With r2SCAN + transition-state theory with a kT/h prefactor, we obtain for O-vacancy defect near the interface of an amorphous HfO₂ film on amorphous In₃GaZn₂O₈ (1.2 Å into the amorphous HfO2 from interface 2, total charge +1, reaction: H in the O vacancy → the vacancy + H on a nearby anion) (remark: one path at one site in one model; not checked against measurements) a log10 of the ZPE-corrected forward rate constant in s⁻¹ at 125 °C of -7.6 and a log10 of the ZPE-corrected forward rate constant in s⁻¹ at 400 °C of 1.0. With r2SCAN+rVV10 + transition-state theory with a kT/h prefactor, we obtain for Si dangling bond back-bonded to two N and one O near the Si₄O₅N₂/Si(001) interface (4.1 Å into the amorphous Si4O5N2 from interface 1, total charge 0, reaction: Si-H + HF → Si-F + H2) (remark: one path at one site in one model; an end point may not be fully relaxed; more than one step, with one saddle converged; not checked against measurements) a log10 of the ZPE-corrected forward rate constant in s⁻¹ at 125 °C of 0.9 and a log10 of the ZPE-corrected forward rate constant in s⁻¹ at 400 °C of 6.0. Calculations on a Si dangling bond (backed by two O and one Si) near the interface of SiO2 on Si0.75Ge0.25(110) strained to Si (1.4 Å into the amorphous SiO2 from interface 1, total charge 0, reaction: Si-H + H′2 → Si-H′ + HH′) with HISS + transition-state theory with a kT/h prefactor (remark: one path at one site in one model; the same calculation in HSE06 missed its lab check) yield a log10 of the ZPE-corrected forward rate constant in s⁻¹ at 125 °C of -14.1, a log10 of the ZPE-corrected forward rate constant in s⁻¹ at 400 °C of -2.8, a log10 of the ZPE-corrected reverse rate constant in s⁻¹ at 125 °C of -19.8 and a log10 of the ZPE-corrected reverse rate constant in s⁻¹ at 400 °C of -6.2. Calculations on a dangling bond of Si3≡Si• type near the Si(001)/Si₂N₂O interface (1.0 Å into the Si from interface 2, total charge 0, reaction: Si-H + H2O → Si-OH + H2) with HISS + transition-state theory with a kT/h prefactor (remark: one path at one site in one model; not checked against measurements) yield a log10 of the ZPE-corrected forward rate constant in s⁻¹ at 125 °C of -3.7, a log10 of the ZPE-corrected forward rate constant in s⁻¹ at 400 °C of 3.3, a log10 of the ZPE-corrected reverse rate constant in s⁻¹ at 125 °C of -4.2 and a log10 of the ZPE-corrected reverse rate constant in s⁻¹ at 400 °C of 3.0. Calculations on a C dangling bond (backed by three Si) near the interface of SiO2 on the polar faces of 4H-SiC (0.8 Å into the 4H-SiC from interface 2, the C face, (000-1), of 4H-SiC against SiO2, total charge 0, reaction: among the atoms of C• + HCl, a step that breaks Cl-H and forms Si-Cl and O-H) with HISS + transition-state theory with a kT/h prefactor (remark: one path at one site in one model; a more direct path may be much lower; not checked against measurements) yield a log10 of the ZPE-corrected forward rate constant in s⁻¹ at 125 °C of -8.4, a log10 of the ZPE-corrected forward rate constant in s⁻¹ at 400 °C of 0.6, a log10 of the ZPE-corrected reverse rate constant in s⁻¹ at 125 °C of 9.3 and a log10 of the ZPE-corrected reverse rate constant in s⁻¹ at 400 °C of 11.0. With r2SCAN + transition-state theory with a kT/h prefactor, we obtain for regular network O atom close to the interface of amorphous SiO₂ on amorphous InGaZnO₄ (2.2 Å into the amorphous InGaZnO4 from interface 1, total charge +1, reaction: O-H → H on another O, sought towards the channel's middle) (remark: one path at one site in one model; not checked against measurements) a log10 of the ZPE-corrected forward rate constant in s⁻¹ at 125 °C of 9.6 and a log10 of the ZPE-corrected forward rate constant in s⁻¹ at 400 °C of 11.2. With RPBE + transition-state theory with a kT/h prefactor, we obtain for an O vacancy near the interface of amorphous HfO2 on amorphous InGaZnO4 (6.7 Å into the amorphous InGaZnO4 from interface 2, total charge 0, reaction: the O vacancy + H2 → 2 H on its cations) (remark: one path at one site in one model; may include a change elsewhere in the stack; the reactants have a lower arrangement; not checked against measurements) a log10 of the ZPE-corrected forward rate constant in s⁻¹ at 125 °C of 5.9 and a log10 of the ZPE-corrected forward rate constant in s⁻¹ at 400 °C of 9.0. With r2SCAN + transition-state theory with a kT/h prefactor, we obtain for an O vacancy near the interface of nitrided SiO2 on Si(001) (0.2 Å into the amorphous SiO2 from interface 1, total charge 0, reaction: Si-Si + H2 → Si-H + H-Si) (remark: one path at one site in one model; an end point may not be fully relaxed; not checked against measurements) a log10 of the ZPE-corrected forward rate constant in s⁻¹ at 125 °C of -4.0, a log10 of the ZPE-corrected forward rate constant in s⁻¹ at 400 °C of 3.1, a log10 of the ZPE-corrected reverse rate constant in s⁻¹ at 125 °C of -7.5 and a log10 of the ZPE-corrected reverse rate constant in s⁻¹ at 400 °C of 1.1. Calculations on Si dangling-bond defect of the Si_2O≡Si type near the interface of Al₂O₃ on Si(001) (0.6 Å into the Si from interface 1, the upper (001) face of Si against Al2O3, total charge +1, reaction: Si-H + H in a bond of the channel → bare Si + H2) with HISS + transition-state theory with a kT/h prefactor (remark: one path at one site in one model; an end point may not be fully relaxed; more than one step, with one saddle converged; the same calculation in HSE06 missed its lab check) yield a log10 of the ZPE-corrected forward rate constant in s⁻¹ at 125 °C of 0.3 and a log10 of the ZPE-corrected forward rate constant in s⁻¹ at 400 °C of 5.7. Calculations on an N dangling bond (backed by three Ga) near the interface of Si3N4 on the polar faces of GaN (0.9 Å into the GaN from interface 2, the N face, (000-1), of GaN against Si3N4, total charge 0, reaction: N-H + H′2 → N-H′ + HH′) with r2SCAN + transition-state theory with a kT/h prefactor (remark: one path at one site in one model; not checked against measurements) yield a log10 of the ZPE-corrected forward rate constant in s⁻¹ at 125 °C of -13.0, a log10 of the ZPE-corrected forward rate constant in s⁻¹ at 400 °C of -2.2, a log10 of the ZPE-corrected reverse rate constant in s⁻¹ at 125 °C of -3.6 and a log10 of the ZPE-corrected reverse rate constant in s⁻¹ at 400 °C of 3.4. Calculations on a regular Ga-O bond near the interface of amorphous Al2O3 on amorphous InGaZnO4 (2.3 Å into the amorphous InGaZnO4 from interface 1, total charge 0, reaction: among the atoms of Ga-O + H2, a step that breaks Ga-O, In-O, In-O, In-O, Zn-O, Zn-O, Zn-O, O-Al and H-H and forms In-O, In-O, Zn-O, Zn-H, Zn-O, O-H and O-Al) with r2SCAN+rVV10 + transition-state theory with a kT/h prefactor (remark: one path at one site in one model; a more direct path may be much lower; may include a change elsewhere in the stack; not checked against measurements) yield a log10 of the ZPE-corrected forward rate constant in s⁻¹ at 125 °C of 1.0, a log10 of the ZPE-corrected forward rate constant in s⁻¹ at 400 °C of 6.1, a log10 of the ZPE-corrected reverse rate constant in s⁻¹ at 125 °C of 10.5 and a log10 of the ZPE-corrected reverse rate constant in s⁻¹ at 400 °C of 11.7. Calculations on an unsaturated bond on three-coordinate Si (nearest neighbors Ge, O and Si) near the boundary between SiO₂ and the (001) face of Si₀.₅Ge₀.₅ strained to the lattice parameter of Si (0.7 Å into the Si0.5Ge0.5 from interface 2, total charge 0, reaction: Si• + H2 → Si-H + H) with LC-ωPBE + transition-state theory with a kT/h prefactor (remark: one path at one site in one model; the released atom ends up bonded, not free; the same calculation in HSE06 missed its lab check) yield a log10 of the ZPE-corrected forward rate constant in s⁻¹ at 125 °C of 4.9 and a log10 of the ZPE-corrected forward rate constant in s⁻¹ at 400 °C of 8.4. Calculations on regular Si-O bond near the a-La₂O₃/a-SiO₂ interface (2.7 Å into the amorphous SiO2 from interface 1, total charge 0, reaction: Si-O + a free H atom → Si• + H-O) with LC-ωPBE + transition-state theory with a kT/h prefactor (remark: one path at one site in one model; an end point may not be fully relaxed; may include a change elsewhere in the stack; more than one step, with one saddle converged; not checked against measurements) yield a log10 of the ZPE-corrected forward rate constant in s⁻¹ at 125 °C of 9.3 and a log10 of the ZPE-corrected forward rate constant in s⁻¹ at 400 °C of 11.0. Calculations on a dangling bond of N3≡Ga• type near the Si₃N₄ interface with both polar faces of Al₀.₂₅Ga₀.₇₅N (0.6 Å into the Al0.25Ga0.75N from interface 1, the metal face, (0001), of Al0.25Ga0.75N against Si3N4, total charge 0, reaction: Ga-H + H′2 → Ga-H′ + HH′) with r2SCAN+rVV10 + transition-state theory with a kT/h prefactor (remark: one path at one site in one model; the bonds that change differ from those named; not checked against measurements) yield a log10 of the ZPE-corrected forward rate constant in s⁻¹ at 125 °C of 0.5, a log10 of the ZPE-corrected forward rate constant in s⁻¹ at 400 °C of 5.8, a log10 of the ZPE-corrected reverse rate constant in s⁻¹ at 125 °C of 0.5 and a log10 of the ZPE-corrected reverse rate constant in s⁻¹ at 400 °C of 5.8. Calculations on a dangling bond of Si3≡Si• type near the Si(001)/HfO₂ interface (0.6 Å into the Si from interface 1, the upper (001) face of Si against HfO2, total charge 0, reaction: among the atoms of Si• + HF, a step that breaks Si-Si, Hf-F and O-H and forms Si-F, Si-H and O-Hf) with RPBE + transition-state theory with a kT/h prefactor (remark: one path at one site in one model; a more direct path may be much lower; an end point may not be fully relaxed; more than one step, with one saddle converged; not checked against measurements) yield a log10 of the ZPE-corrected forward rate constant in s⁻¹ at 125 °C of -3.5 and a log10 of the ZPE-corrected forward rate constant in s⁻¹ at 400 °C of 3.4. Calculations on O-vacancy defect near the interface of an amorphous Al₂O₃ film on amorphous InGa₃Zn₂O₈ (1.9 Å into the amorphous Al2O3 from interface 2, total charge +1, reaction: H in the O vacancy → the vacancy + H on a nearby anion) with HSE06 + transition-state theory with a kT/h prefactor (remark: one path at one site in one model; more than one step, with one saddle converged; not checked against measurements) yield a log10 of the ZPE-corrected forward rate constant in s⁻¹ at 125 °C of -19.6, a log10 of the ZPE-corrected forward rate constant in s⁻¹ at 400 °C of -6.1, a log10 of the ZPE-corrected reverse rate constant in s⁻¹ at 125 °C of 4.7 and a log10 of the ZPE-corrected reverse rate constant in s⁻¹ at 400 °C of 8.3. With r2SCAN + transition-state theory with a kT/h prefactor, we obtain for an O vacancy near the interface between monoclinic HfO₂(001) and amorphous SiO₂, HfO₂ on top (6.0 Å into the amorphous SiO2 from interface 1, total charge 0, reaction: Si-Si + H2O → Si-OH + H-Si) (remark: one path at one site in one model; may include a change elsewhere in the stack; not checked against measurements) a log10 of the ZPE-corrected forward rate constant in s⁻¹ at 125 °C of -8.1, a log10 of the ZPE-corrected forward rate constant in s⁻¹ at 400 °C of 0.7, a log10 of the ZPE-corrected reverse rate constant in s⁻¹ at 125 °C of -17.4 and a log10 of the ZPE-corrected reverse rate constant in s⁻¹ at 400 °C of -4.8. Calculations on an O vacancy near the interface of HfO₂/SiO₂ on the Si(001) substrate (0.4 Å into the amorphous SiO2 from interface 3, the second interface of SiO2 with HfO2, total charge +1, reaction: H in the O vacancy → the vacancy + H on a nearby anion) with HSE06 + transition-state theory with a kT/h prefactor (remark: one path at one site in one model; not checked against measurements) yield a log10 of the ZPE-corrected forward rate constant in s⁻¹ at 125 °C of -11.4, a log10 of the ZPE-corrected forward rate constant in s⁻¹ at 400 °C of -1.3, a log10 of the ZPE-corrected reverse rate constant in s⁻¹ at 125 °C of 2.6 and a log10 of the ZPE-corrected reverse rate constant in s⁻¹ at 400 °C of 7.0. With r2SCAN + transition-state theory with a kT/h prefactor, we obtain for an N vacancy near the interface of SiO₂ on the polar faces of GaN (1.3 Å into the GaN from interface 1, the Ga face, (0001), of GaN against SiO2, total charge +2, reaction: H in the N vacancy → the vacancy + H on a nearby anion) (remark: one path at one site in one model; not checked against measurements) a log10 of the ZPE-corrected forward rate constant in s⁻¹ at 125 °C of -3.0, a log10 of the ZPE-corrected forward rate constant in s⁻¹ at 400 °C of 3.7, a log10 of the ZPE-corrected reverse rate constant in s⁻¹ at 125 °C of -6.5 and a log10 of the ZPE-corrected reverse rate constant in s⁻¹ at 400 °C of 1.7. With r2SCAN + transition-state theory with a kT/h prefactor, we obtain for Ge dangling-bond defect of the Ge_2O≡Ge type near the interface of GeO₂ on Ge(001) (0.9 Å into the Ge from interface 1, total charge 0, reaction: Ge-H → bare Ge + H in a nearby bond) (remark: one path at one site in one model; more than one step, with one saddle converged; not checked against measurements) a log10 of the ZPE-corrected forward rate constant in s⁻¹ at 125 °C of -10.4, a log10 of the ZPE-corrected forward rate constant in s⁻¹ at 400 °C of -0.6, a log10 of the ZPE-corrected reverse rate constant in s⁻¹ at 125 °C of 5.2 and a log10 of the ZPE-corrected reverse rate constant in s⁻¹ at 400 °C of 8.6. With r2SCAN + transition-state theory with a kT/h prefactor, we obtain for regular Hf-O bond near the a-HfO₂/a-In₂O₃ interface (2.0 Å into the amorphous HfO2 from interface 1, total charge 0, reaction: among the atoms of Hf-O + HF, a step that breaks O-H and forms O-H) (remark: one path at one site in one model; a more direct path may be much lower; not checked against measurements) a log10 of the ZPE-corrected forward rate constant in s⁻¹ at 125 °C of 4.2, a log10 of the ZPE-corrected forward rate constant in s⁻¹ at 400 °C of 8.0, a log10 of the ZPE-corrected reverse rate constant in s⁻¹ at 125 °C of 10.5 and a log10 of the ZPE-corrected reverse rate constant in s⁻¹ at 400 °C of 11.7. With HISS + transition-state theory with a kT/h prefactor, we obtain for a regular O atom near the interface of amorphous Al2O3 on ZnO(11-20) (2.1 Å into the amorphous Al2O3 from interface 1, total charge +1, reaction: O-H → H on another O, sought towards the channel's middle) (remark: one path at one site in one model; the bonds that change differ from those named; not checked against measurements) a log10 of the ZPE-corrected forward rate constant in s⁻¹ at 125 °C of -5.5, a log10 of the ZPE-corrected forward rate constant in s⁻¹ at 400 °C of 2.2, a log10 of the ZPE-corrected reverse rate constant in s⁻¹ at 125 °C of -8.0 and a log10 of the ZPE-corrected reverse rate constant in s⁻¹ at 400 °C of 0.8. Calculations on a regular O atom near the interface of amorphous Al2O3 on amorphous InGaZn4O7 (0.1 Å into the amorphous Al2O3 from interface 1, total charge +1, reaction: O-H → H on another O, sought towards the channel's middle) with HISS + transition-state theory with a kT/h prefactor (remark: one path at one site in one model; not checked against measurements) yield a log10 of the ZPE-corrected forward rate constant in s⁻¹ at 125 °C of 9.7, a log10 of the ZPE-corrected forward rate constant in s⁻¹ at 400 °C of 11.2, a log10 of the ZPE-corrected reverse rate constant in s⁻¹ at 125 °C of 9.7 and a log10 of the ZPE-corrected reverse rate constant in s⁻¹ at 400 °C of 11.2. Calculations on a gallium dangling bond back-bonded to three nitrogen atoms near the interface of HfO₂ with the (0001) surface of GaN (0.7 Å into the GaN from interface 1, the Ga face, (0001), of GaN against HfO2, total charge +1, reaction: Ga-H + H on an anion → bare Ga + H2) with HISS + transition-state theory with a kT/h prefactor (remark: one path at one site in one model; not checked against measurements) yield a log10 of the ZPE-corrected forward rate constant in s⁻¹ at 125 °C of 2.8, a log10 of the ZPE-corrected forward rate constant in s⁻¹ at 400 °C of 7.2, a log10 of the ZPE-corrected reverse rate constant in s⁻¹ at 125 °C of 6.8 and a log10 of the ZPE-corrected reverse rate constant in s⁻¹ at 400 °C of 9.5.